Calculated properties

AlSiP (Cm) | DFT-r2SCAN | a-axis lattice constant 6.689 angstrom | b-axis lattice constant 3.866 angstrom | c-axis lattice parameter 9.531 angstrom | density 2.319 g/cm3 | mean NN distance 2.338 angstrom | average nearest-neighbor distance around P (CN = 4) 2.362 angstrom
CaZn4Te5 (I-4m2) | DFT-PBEsol | volume per atom 30.5 Å³ per atom
TiAu4 (I4/m), -0.75% uniaxial strain along [100] | DFT-PBEsol (remark: without LO-TO splitting) | highest optical phonon frequency at Γ 208 cm-1
Ba3SrAg4Se6 (Cm), -1.5% biaxial strain in the (100) plane | DFT-HSE06 | a-axis lattice constant 16.34 angstrom | b-axis lattice constant 4.330 angstrom | c-axis lattice parameter 12.76 angstrom | density 6.051 g/cm3 | mean NN distance 2.848 angstrom | distance from strontium to the closest atom in its first coordination shell 3.089 angstrom
Mg7Sn (Fm-3m) | PBEsol+D3 | calculated energy band gap 0.00 eV
Ti3TaAl2C2 (P3m1) | DFT-HSE06 | electronic density of states near the Fermi level (within about 0.2 eV) 0.231 states/eV per atom
Mn3PtN antiperovskite | DFT-HSE06 (remark: not the ground state) | formation enthalpy -0.50 eV atom⁻¹
TiZrSnSe6 (R3) | rVV10 | volume per atom 25.4 Å³ per atom